{"formula": "ordered AlP₀.₄As₀.₆", "sg": "I-4m2", "case": "at 2 GPa", "xc": "HLE17", "median optical transition energy [eV]": 5.401}
{"formula": "Ga₄Al₄P₅As₃", "sg": "Pmm2", "case": "at 2 GPa", "xc": "PBEsol", "median optical transition energy [eV]": 4.360}
{"formula": "HfZrSi₂O₈", "sg": "P-42m", "xc": "r2SCAN", "median optical transition energy [eV]": 9.806}
{"formula": "C₂N₂Te", "sg": "Cmce", "xc": "r²SCAN+D3(BJ)", "median optical transition energy [eV]": 7.303}
{"formula": "Sr₅Ge₃O₈", "sg": "I4mm", "xc": "PBEsol", "median optical transition energy [eV]": 5.203}
{"formula": "CuNbO3", "sg": "P21/c", "xc": "PBEsol", "remark": "doubtful: two programs disagree under PBEsol", "median optical transition energy [eV]": 3.168}
{"formula": "CsNbN2", "sg": "Fd-3m", "xc": "TASK", "median optical transition energy [eV]": 5.147}
{"formula": "ST12 germanium", "case": "+3% biaxial strain in the (100) plane", "xc": "r2SCAN", "median optical transition energy [eV]": 2.328, "strain energy per atom [meV atom⁻¹]": 15.86, "mean in-plane stress (negative in compression) [GPa]": 3.997}
{"formula": "NiN4H6O4", "sg": "C2/m", "case": "at 4 GPa", "xc": "r²SCAN+rVV10", "median optical transition energy [eV]": 5.940}
{"formula": "β-CuCNS", "sg": "P6₃mc", "xc": "SCAN+rVV10", "median optical transition energy [eV]": 5.504}
{"formula": "calcium hydride", "sg": "Fm-3m", "xc": "r²SCAN+D3(BJ)", "median optical transition energy [eV]": 6.790, "E − E(P63/mmc) [meV atom⁻¹]": -21.90}
{"formula": "c-boron nitride", "case": "+3.6% shear strain between [110] and [001]", "xc": "r2SCAN", "median optical transition energy [eV]": 13.05, "strain energy per atom [meV atom⁻¹]": 11.11, "shear stress component [GPa]": 16.76}
{"formula": "Mg3SSe2", "sg": "Immm", "xc": "TPSS", "median optical transition energy [eV]": 6.029}
{"formula": "barium orthogermanate", "sg": "I4/mmm", "xc": "PBEsol", "median optical transition energy [eV]": 8.349}
{"formula": "CsAgCdSe₂", "sg": "I-4m2", "xc": "rev-vdW-DF2", "median optical transition energy [eV]": 4.538}
{"formula": "LiSeAsS", "sg": "Cm", "case": "+1% biaxial strain in the (100) plane, other dimensions held", "xc": "HSE06+BSE", "median optical transition energy [eV]": 1.657}
{"formula": "ordered Mg₀.₅Cd₀.₅Se", "sg": "Amm2", "xc": "SOGGA", "median optical transition energy [eV]": 5.291}
{"formula": "α-quartz SiO2", "sg": "P3221", "case": "+2.4% shear strain between [11-20] and [0001]", "xc": "HLE17", "median optical transition energy [eV]": 14.83}
{"formula": "Ag₂CaSiS₄", "sg": "Pmn2₁", "case": "+3% biaxial strain in the (001) plane, other dimensions held", "xc": "r2SCAN", "median optical transition energy [eV]": 6.229, "strain energy per atom [meV atom⁻¹]": 15.02, "mean in-plane stress (negative in compression) [GPa]": 3.337}
{"formula": "magnesium boron nitride", "sg": "P4/mmm", "case": "+1% biaxial strain in the (001) plane", "xc": "r2SCAN", "median optical transition energy [eV]": 7.711, "strain energy per atom [meV atom⁻¹]": 1.764, "mean in-plane stress (negative in compression) [GPa]": 2.836}
{"formula": "titanium diselenide", "sg": "Pbcn", "xc": "r2SCAN", "median optical transition energy [eV]": 1.527}
{"formula": "Ga₃AlSe₃S", "sg": "P3m1", "case": "at 3 GPa", "xc": "rev-vdW-DF2", "median optical transition energy [eV]": 4.726}
{"formula": "MgCd₂SnO₄", "sg": "Imm2", "xc": "r²SCAN+rVV10", "median optical transition energy [eV]": 4.151}
{"formula": "Ca₂HgO₂I₂", "sg": "C2/m", "xc": "HLE17", "median optical transition energy [eV]": 6.898}
{"formula": "CaWSe₄", "sg": "I4₁/a", "xc": "PBEsol", "median optical transition energy [eV]": 2.800, "harmonic mean of the directional hole effective masses [m_0]": 0.866, "Hill shear modulus [GPa]": 7.93, "modulus of elasticity (Hill average) [GPa]": 22.34, "C11 [GPa]": 69.50}
{"formula": "InGaB₂As₄", "sg": "Cm", "case": "at 10 GPa", "xc": "r²SCAN-L", "median optical transition energy [eV]": 4.370}
{"formula": "Al₆TeSe₂S₃", "sg": "P3m1", "xc": "rev-vdW-DF2", "median optical transition energy [eV]": 4.985, "harmonic mean of the directional hole effective masses [m_0]": 0.314}
{"formula": "PbGe3Te4", "sg": "Pm", "xc": "PBEsol", "remark": "doubtful: the cells may differ in a second way, such as a distortion that only some of them made, so their differences needn't come from the stated change", "median optical transition energy [eV]": 1.672}
{"formula": "ordered Mo₀.₇₅W₀.₂₅Se₃", "sg": "Cm", "xc": "SCAN+rVV10", "median optical transition energy [eV]": 2.250}
{"formula": "TiHf₃S₆Se₂", "sg": "R-3m", "xc": "r2SCAN", "median optical transition energy [eV]": 3.194}
{"formula": "MgPb₃S₃Se", "sg": "R3m", "case": "+3% biaxial strain in the (0001) plane", "xc": "r2SCAN", "median optical transition energy [eV]": 3.582, "strain energy per atom [meV atom⁻¹]": 11.96, "mean in-plane stress (negative in compression) [GPa]": 2.520}
{"formula": "silicon-I", "xc": "mBJ", "median optical transition energy [eV]": 4.420}